Calculated properties

According to r2SCAN molecular dynamics, the recoil ejection of AlCl from the surface of rearranged form of amorphous Al2O3 with OH, then modified (OH replaced by Cl: 5.4 per nm²) (kick along the outward normal to the group fragment of 1 Al and 1 Cl as a whole with ligands that it shared with its neighbours, which has 3 Al-O and 1 Cl-Al bonds to the surface and whose Al lies 3.80 Å below the highest atom, 1.11 nm² cell at 0 K, one trajectory after a recoil of 28.84 eV) (remark: a learned potential made the glass) has a ΔE$_{pot}$ at 103.03 fs of 15.27 eV. According to r2SCAN+rVV10, GaN(0001) with a 3/4 ratio of F to top-layer Ga, after replacement of 2.9 N per nm² with 3 F per N (1.05 nm² surface cell) (remark: a rebuilt layer, which a real surface needn't reach; the polar slab has an unscreened field) has a vacuum potential energy step change from the unmodified surface, relative to the deep-slab potential of 0.24 eV. At the ωB97M-V//r2SCAN+rVV10 level, the reaction Al(tfac)2* + F* + Htfac(g) → Al(tfac)3* + HF(g) (tfac = trifluoroacetylacetonate) at the added Al atom (originally bonded to 5 F) on α-AlF$_{3}$(01-12) with a single AlF$_{3}$ ad-unit (1.92 nm² surface cell) (remark: not checked against measurements; a state may be metastable) shows a ligand uptake energy (negative = exothermic) of -0.27 eV. According to r²SCAN, an O atom (bonded to 1 In and 2 Ga; 3.18 Å from the defect) at an O vacancy holding one H (charge +1; as H on metal; the missing O was bonded to 2 In and 1 Ga; nearest metals Ga at 1.9 Å, In at 2.7 Å, Ga at 3.0 Å, Ga at 3.2 Å and In at 3.2 Å) in In-Ga-O in the amorphous phase (In:Ga at. ratio 1:2) (remark: not checked against measurements; a learned potential made the glass; without the cell's charged background, about 0.2 eV higher per unit of positive charge; with the core hole its sign may differ) has an initial-state oxygen 1s core-electron binding energy minus its mean value in the film without defects of 0.39 eV and an initial-state contribution to the O 1s binding energy shift, referenced to the same atom with no defect present of -0.18 eV. According to rev-vdW-DF2, the band of the bend of CH bonded to two C and Hf (mixed with the C-C stretch of CH bonded to two C and Hf; the 2nd highest in wavenumber of 5 such; 4 modes per cell) at the reacting site after the step O-H* + Hf(MeCp)2Me(OMe) → O-Hf(MeCp)2(OMe)* + CH4 on (101) surface of α-cristobalite SiO$_{2}$ with 4.9 Q³ silanols/nm² (cell area 1.6 nm²) (remark: not checked against measurements; the product may have lower forms) has an IR intensity per cell from the dynamic dipole normal to the surface of 20 km/mol. At the r²SCAN level, an In atom (bonded to 6 O; 3.68 Å from the defect) at an O vacancy with one H 2.9 Å away (charge -1; as H on metal; the missing O was bonded to 3 In and 1 Zn; the metals nearest to the vacant site are In at 1.9 Å, In at 2.1 Å, Zn at 2.2 Å, In at 2.2 Å and In at 3.6 Å) in amorphous In-Ga-Zn oxide (In:Ga:Zn = 4:1:1) (remark: such values missed their lab check, which had only other elements; a learned potential made the glass; it may ionize in a larger cell; metals trap two of the electrons, and in HSE06 such forms are almost never as stable as charge +1) shows a ¹¹⁵In NMR quadrupolar coupling parameter C_Q of 115 MHz and an asymmetry parameter of the nuclear quadrupole interaction of 0.83. At the r2SCAN on HSE06 geometries level, Tc on Ti's site in rutile TiO2 (P42/mnm) (charge -2, spin 3/2, about Cs symmetry, nucleus: O with 3 Ti at 1.87 to 2.03 Å, 4.58 Å from the atom with the most spin) (remark: this charge is never the stable one; the sign means little, as η is near 1) shows a ¹⁷O C$_{Q}$ of 1.09 MHz. At the ωB97M-V/SMD//B3LYP-D4 level, the first intermediate of the wet-etch step in which aqueous OH⁻ breaks the Si-Si bond of SiF$_{3}$-SiH$_{2}$SiH$_{3}$ (cluster model of silicon) (3 further explicit waters, etchant at 1 mol/L, associative path; at this point: adduct) shows a Wiberg bond index of the Si–Si bond to the leaving group of 0.89, a partial charge on the central Si from IAO population analysis of 1.66 e, an IAO charge on the leaving Si of 0.10 e and a WBI(Si–O, new bond) of 0.44. According to HSE, O-deficient site (V_O) with added Cl close to the a-HfO$_{2}$/a-InGaZnO$_{4}$ interface (depth in a-HfO$_{2}$ = 0.0 Å, relative to interface 1) (remark: one site in one model; shallow levels aren't counted; includes a wider rearrangement of the stack) has a charge state stable throughout the band gap of amorphous InGaZnO$_{4}$ of 1 e. According to r2SCAN+rVV10 in VASP, TaCl5 adsorbed on bare Pt(111) (coverage 0.94 per nm², intact) (remark: this method missed its lab check) has an E$_{ads}$ (negative for stable adsorption) of -2.24 eV. At the RPBE//rev-vdW-DF2 level, OH/Ir(111) precovered with hfac at a density of 1.9 nm⁻² (1.61 nm² cell, hfac: hexafluoroacetylacetonate) (remark: the same calculation in rev-vdW-DF2 missed its lab check on clean surfaces; the layer rearranges into a higher form than its reference, and a lower one may exist; the clean surface's cell may differ in width) shows a change in adsorption energy relative to the clean surface (positive = weaker binding) of 0.25 eV. According to LAK on r2SCAN geometries, cubic SrTiO$_{3}$ (Pm-3m) with W/(W+Ti) = 12.5% (2.1×10²¹ cm⁻³) (periodically repeated neutral dopants, lattice constants fixed at the undoped r2SCAN values, no SOC) (remark: the same calculation in HSE06 missed its lab check) has a theoretical electron-induced band gap change in the pristine host (jellium model, equal carrier density) of 0.360 eV, a Drude effective mass of the pure host with as many conduction electrons on a homogeneous positive background of 0.888 m_0 and an intraband plasma frequency of the pure host at equal electron doping with a homogeneous neutralizing background of 2.55 eV. At the r²SCAN level, S substituting for Co at the Σ9 (221)[1-10] symmetric tilt grain boundary in fluorite CoSi$_{2}$ (Co substitutional site, 0.6 Å off the boundary plane, 1 solute/1.27 nm²) (remark: not checked against measurements) shows a segregation energy from substitutional solution in the CoSi$_{2}$ bulk (negative when the solute is bound) of 0.12 eV. At the ωB97X-D3(BJ) level, an intermediate of the gas-phase ligand exchange Ta((CH3)3CN)(N(CH3)2)3 + AlH(CH3)2 → TaH((CH3)3CN)(N(CH3)2)2 + Al(N(CH3)2)(CH3)2 (on the singlet surface, new bonds made with the old ones still present) shows a S$_{rel}$ (298 K, 1 bar, separated reactants as zero) of -205.4 J/(mol K) and a net Hirshfeld charge on the first reactant moiety of 0.16 e. At the r²SCAN level, a pair made of a scandium substitutional on hafnium and an oxygen vacancy in m-HfO$_{2}$ (charge +1, on the O site with 3 Hf at 2.04 to 2.14 Å, atom: Hf with 6 O at 2.02 to 2.15 Å, 2.3 Å from the defect) shows a Hf Bader charge q (ground state) of 2.61 e and a Bader charge difference Δq of Hf (defective minus pristine crystal) of -0.04 e. According to DD-RSH-CAM, the manganese interstitial in trigonal Te (P3$_{1}$21, no. 152) (remark: this charge state isn't settled) has a closest manganese–tellurium distance, charge state +2 of 2.82 Å. At the CCSD(T)//ωB97X-D3(BJ) level, the gas-phase dissociation Si(CH2tBu)F3 → SiF3 + CH2tBu (remark: not checked against measurements) shows a bond dissociation energy D_0 of 4.25 eV. At the r2SCAN+rVV10 on rescaled r2SCAN geometries level, B bound to the Ta vacancy in NTa (P-62m, no. 189) (lowest-energy Ta site, B with 2 N neighbours, incl. vacancy formation energy, μ(B) from α-B (rhombohedral), μ(Ta) from elemental Ta) (remark: not checked against measurements) shows a solution energy E$_{sol}$ excluding zero-point energy of 4.32 eV. At the r²SCAN level, an O atom (bonded to 4 Zn; 2.85 Å from the defect) at an O vacancy with one H 2.2 Å away (charge -1; as H on metal; the missing O was bonded to 1 Ga and 2 Zn; the metals nearest to the vacant site are Zn at 1.6 Å, Ga at 1.7 Å, Zn at 1.7 Å, Zn at 2.7 Å and Zn at 3.3 Å) in amorphous InGaZnO$_{4}$ (a-InGaZnO$_{4}$) (remark: such values missed their lab check; a learned potential made the glass; it may ionize in a larger cell; metals trap two of the electrons, and in HSE06 such forms are almost never as stable as charge +1) shows an oxygen-17 quadrupolar coupling C_Q of -1.41 MHz and an asymmetry parameter of the nuclear quadrupole interaction of 0.67. At the HSE06-D3(BJ)//r2SCAN+rVV10 with a ωB97M-V cluster correction level, the etch step (*Ge)(*GeH)2GeH + NF2(g) → (*Ge)(*GeH)2Ge• + NHF2(g) (NF2• taking H) on (110) surface of germanium with every outermost atom terminated by a single hydrogen atom (1.36 nm² surface cell) (remark: not checked against measurements) shows an E$_{ads}$ = E(surface + reactant) − E(surface) − E(reactant) of -0.11 eV, a reaction energy from separated reactants to separated products of -0.22 eV, a reaction energy from separated reactants to adsorbed products of -0.40 eV and an E$_{des}$ of the gaseous product of 0.18 eV. At the HSE06 ΔSCF on r2SCAN+rVV10 geometries level, an N atom (in C4H13N2OTi; bonded to 2 C and Ti; one of 2 alike) of the adsorbed product of the step O-Ti(NMe2)3* + H2O → O-Ti(NMe2)2(OH)* + HNMe2 (earlier: Ti(NMe2)4 binds at O-H and loses NMe2 as HNMe2) on (0001)-oriented hexagonal La$_{2}$O$_{3}$ with a hydroxylated surface carrying 10.0 OH sites per nm² (θ = 0.83 nm⁻²) (remark: not checked against measurements; one of several forms of this termination; the surface is metastable, as it has a lower form; the product may have lower forms; a little less sure, as it converged slowly) shows a N 1s core-electron binding energy shift ΔCEBE relative to N with 2 C and Ti as bonded neighbours in Ti(NMe2)4 vapour of -1.58 eV. At the binary-encounter-Bethe (BEB) theory on G0W0 levels//ωB97X-D3(BJ) level, gaseous ReO2(NH2) (name: amidodioxorhenium) (remark: not checked against measurements) shows a σ$_{max}$ (total electron-impact ionization) of 10.8 Å² and an energy of the electron-impact ionisation cross-section maximum of 84 eV. At the binary-encounter-Bethe (BEB) theory on Hartree-Fock orbitals with an ωB97M-V threshold level, gaseous GeCl2(OiPr) (name: dichloro(isopropoxo)germanium) (remark: this method missed its lab check) shows a σ$_{max}$ (total electron-impact ionization) of 17.7 Å². According to r2SCAN+rVV10, the reaction NH2(surface) + HBr(g) → Br(surface) + NH3(g) on β-Si$_{3}$N$_{4}$(10-10) with surface densities of 4.5 nm⁻² NH$_{2}$ and 4.5 nm⁻² NH, following replacement of 3.0 nm⁻² NH$_{2}$ with Br (1.32 nm² surface cell) (remark: not checked against measurements) has a mean energy change of the reaction on going from zero to this coverage of -0.06 eV and an average reaction energy from 1.5 per nm² to this coverage of 0.04 eV. According to optB86b-vdW on r2SCAN geometries, Mn on V's site in VN (P-6m2) has a μ(Mn) of 0 μ_B. At the r²SCAN level, an O atom (bonded to 4 In; 2.98 Å from the defect) at an O vacancy with one H 2.1 Å away (charge -1; as H on metal; the missing O was bonded to 3 In and 1 Zn; the metals nearest to the vacant site are In at 1.6 Å, In at 1.8 Å, Zn at 2.4 Å, In at 2.8 Å and In at 3.5 Å) in non-crystalline In–Ga–Zn oxide with [In]:[Ga]:[Zn] = 10:1:1 (remark: such values missed their lab check; a learned potential made the glass; it may ionize in a larger cell; metals trap two of the electrons, and in HSE06 such forms are almost never as stable as charge +1; the sign means little, as η is near 1) shows an oxygen-17 quadrupolar coupling C_Q of -1.48 MHz and an asymmetry parameter of the nuclear quadrupole interaction of 0.94. At the RPBE on rescaled r2SCAN geometries level, a free-standing 0.44 nm diameter [110] nanowire of Os2Al3 (I4/mmm) (5 atoms per repeat, as Al3Os2, 300 K, current along the wire) (remark: not checked against measurements; partly reconstructed from the ideal cut) shows a ballistic conductance for a Fermi level shift of -0.2 eV of 1.94 G₀, a ballistic conductance for a Fermi level shift of -0.1 eV of 1.87 G₀, a ballistic conductance for a Fermi level shift of +0.1 eV of 2.32 G₀ and a ballistic conductance for a Fermi level shift of +0.2 eV of 2.41 G₀. At the r2SCAN+rVV10 level, HfO$_{2}$:Ce (Pca2₁, Ce on 6.25% of cation sites) ((001) layer under equibiaxial strain of +1%, one Hf$_{30}$Ce$_{2}$O$_{64}$ special quasi-random cell, domain-wall-free switching through Pbcm with oxygen displaced across the cation layers) shows a saddle-point volume per cation site of 33.06 Å³ and a theoretical bandgap energy (at the transition state) of 2.24 eV. At the HSE06 on r2SCAN+rVV10 geometries level, tetragonal Hf$_{0.5}$Zr$_{0.5}$O$_{2}$ (P42/nmc) (in-plane cell vectors of the polar phase's (011) plane scaled by -1% biaxial strain, own orientation of lowest energy, one special quasi-random Hf$_{16}$Zr$_{16}$O$_{64}$ cell) (remark: the same calculation in r2SCAN+rVV10 missed its lab check) shows a ΔE relative to the polar Pca2_1 film of 49.1 meV per formula unit. According to rev-vdW-DF2, C$_{2}$H$_{5}$(ads) on Mo(110) precovered with cyclopentadienyl (Cp) groups at 2.3 per nm² (surface cell area 1.75 nm²) (remark: this method missed its lab check on clean surfaces; the clean surface's cell may differ in width) has a change in adsorption energy relative to the clean surface (positive = weaker binding) of 0.11 eV. At the r²SCAN level, a pair made of a boron substitutional on aluminum and a calcium substitutional on aluminum in wurtzite AlN (charge -1, Cs symmetry, local vibrational mode: the 2nd highest of 3) (remark: may lie within the host's longitudinal optical band) shows a harmonic vibrational frequency shift on substituting ¹⁰B for the defect's ¹¹B of 18.5 cm⁻¹. At the r2SCAN+rVV10//rev-vdW-DF2 level, HF adsorbed on Si-terminated ZrSi2(021) (axes c < a < b) (remark: the same calculation in rev-vdW-DF2 missed its lab check on binding energies) shows an adsorption Gibbs free energy ΔG$_{ads}$(T, p) at T = 200 °C and p = 10 Pa, harmonic approximation of 0.51 eV, an adsorption Gibbs free energy ΔG$_{ads}$(T, p) at T = 300 °C and p = 10 Pa, harmonic approximation of 0.72 eV and an adsorption Gibbs free energy ΔG$_{ads}$(T, p) at T = 400 °C and p = 10 Pa, harmonic approximation of 0.94 eV.